Compound  Symmetry  Case  Method  Remark  Result
(0 1 0) As2PtRb2 surface  No. 63  -  r²SCAN+rVV10  -  surface energy 0.32 J m⁻²
Na2Sr2Ag15  R-3m  (10-14) surface  r2SCAN  -  surface energy 0.79 J m⁻²
In11Se16  P-4m2  -  r²SCAN, for the best-conducting or the mean polarisation  above a zero of ε1 at 0.82 eV that is too damped to count  energy of the first plasmon for the polarisation of highest conductivity or averaged over polarisations 15.53 eV
C2UZr  No. 166  -  r2SCAN  -  bulk modulus 167 GPa
La2ReO5  I4/m  -  Boltzmann equation in r²SCAN  -  coherence fraction κC/(κP + κC) at 300 K from r2SCAN BTE calculations 6.56 %; ratio of maximum to minimum directional lattice thermal conductivity at 300 K from the Boltzmann transport equation with the r2SCAN functional 1.03; smallest eigenvalue of the κL tensor at 300 K (r2SCAN-BTE) 6.05 W/(m K); average relative linewidth ⟨Γ/ω⟩ at 300 K from the r2SCAN phonon Boltzmann equation 2.70 %; avg. lattice thermal conductivity (LTC) at 300 K with the r2SCAN meta-GGA 6.12 W/(m K)
Bi5Cu4S10  C2/m  -  r2SCAN  -  total magnetic moment per atom 0.00 μ_B/atom
As3Be2Ge2P  No. 5  -  HSE06  -  total magnetic moment per atom 0.00 μ_B/atom
(0 0 1) GeKS4Tb surface  No. 4  -  r2SCAN  -  surface energy 0.17 J m⁻²
(1 0 0) Ag2Au3Mg surface  No. 65  -  r2SCAN  -  surface energy 1.03 J m⁻²
ScRhGe  P-62m  (21-31) surface  r2SCAN  -  surface energy 1.80 J m⁻²
CdGe2O5  No. 2  -  TASK  -  computed min. direct gap minus Eg (TASK mGGA) 0.15 eV
SiTe4Zn2  No. 62  -  HSE06  -  computed electronic band gap 1.66 eV
Bi2CsPt2  No. 139  -  r²SCAN+rVV10  -  total magnetic moment per atom 0.00 μ_B/atom
CaSn4Te5  I4/mmm  -  HSE06  -  volume 32.4 Å3/atom
(1 1 1) Ca2O8Ru3 surface  No. 12  -  r2SCAN  -  surface energy 1.04 J m⁻²
orthorhombic BiMnO3  -  -  r²SCAN+U  -  MFP above which phonons contribute half of κL at 300 K from the Boltzmann transport equation with r²SCAN+U 2.9 nm; relative weight of four-phonon processes in the scattering of heat-conducting phonons at 300 K (r2SCAN+U Boltzmann transport) 22.7 %